{"compound": "Si(100)-(2×1):F with one F per dimer Si atom", "system": "one impact of a neutral 50 eV Ar atom, incident along the normal, on a line that passes 1.31 Å from Si 2.5 Å below the top and 0.63 Å from Si 3.9 Å below the top, slab at 0 K, depths below the host's highest atom, negative above it", "method": "r2SCAN molecular dynamics", "remark": "one trajectory, not a mean", "kinetic energy (KE) of the bombarding particle after 521 fs [eV]": 0.49}
{"compound": "CH4 on a-Al2O3 with 7.2 F per nm²", "system": "coverage 0.90 per nm², intact", "method": "r2SCAN+rVV10", "remark": "one small patch, and a learned potential made the glass; the surface is metastable, as it has a lower form", "shortest non-bonded adsorbate C to surface Al distance [Å]": 2.79, "largest change in d(C–H) from the free to the adsorbed molecule [Å]": 0.006}
{"compound": "gas-phase reaction Hf(iPr)4 → Hf(iPr)3 + iPr", "method": "ωB97M(2)//PBE0-D3(BJ)", "remark": "not checked against measurements", "DH_298 (bond dissociation enthalpy) [kJ mol⁻¹]": 312.7}
{"compound": "AlN", "system": "C substituting for Al, charge 0, spin 1/2, about Cs symmetry, nucleus: Al with 4 N at 1.87 to 1.94 Å, 2.62 Å from the atom with the most spin, mean of 2 alike", "method": "r2SCAN on HSE06 geometries", "remark": "the isotropic part lacks core polarization", "isotropic component of the aluminum-27 hyperfine interaction [MHz]": 40.4, "b(²⁷Al) = (A∥ − A_iso)/2 [MHz]": 2.32}
{"compound": "perovskite SrTiO3", "system": "(001) film clamped to the lattice of SrVO3, space group I4cm, pseudocubic axes a ≤ b", "method": "DFT (LDA)", "remark": "not checked against measurements; the cell is polar, so this may be a frozen ferroelectric's response; omits the quantum motion that keeps real SrTiO3 non-polar", "ionic polarization calculated from formal charges [μC/cm²]": 11.5}
{"compound": "InGaZnO4 in the amorphous state", "system": "Zn atom (with a share of the trapped electrons; neighbours O at 2.08, 2.15, 2.22 and 2.23 Å; nearest metal In at 2.56 Å; 4.61 Å from the defect) at interstitial H (charge -1; as a hydroxyl; nearest metals Ga at 2.3 Å, In at 2.4 Å, Ga at 2.4 Å, Ga at 2.6 Å and In at 3.0 Å)", "method": "DFT-r2SCAN", "remark": "such values missed their lab check; a learned potential made the glass; metals trap two of the electrons, and in HSE06 such forms are almost never as stable as charge +1; includes a lasting rearrangement of the glass", "⁶⁷Zn C_Q [MHz]": -12.4, "electric field gradient asymmetry parameter": 0.10}
{"compound": "Σ37 (743)[-111] symmetric tilt grain boundary in CsCl-type RuAl", "method": "r2SCAN + Landauer transport", "remark": "this method missed its lab check on pure metals' clean boundaries; may depend on the cell's size; may not be converged", "ASR (area-specific resistance) [fΩ m²]": 0.771, "mean electron reflectivity [%]": 51.3, "G/A (Landauer) [×10¹⁵ S/m²]": 0.6656}
{"compound": "MoP", "space_group": "P-6m2", "system": "free-standing 1.75 nm thick (0001) film, 11 atomic layers, both faces Mo-terminated, with 5.5 F atoms/nm² adsorbed in an ordered layer on the top face, 300 K, current along [11-20]", "method": "PBEsol on rescaled r2SCAN geometries", "remark": "not checked against measurements", "G_ball/W (ΔEF = -0.2 eV) [G₀/nm]": 13.7, "G_ball/W (ΔEF = -0.1 eV) [G₀/nm]": 12.0, "G_ball/W (ΔEF = +0.1 eV) [G₀/nm]": 12.8, "G_ball/W (ΔEF = +0.2 eV) [G₀/nm]": 12.6}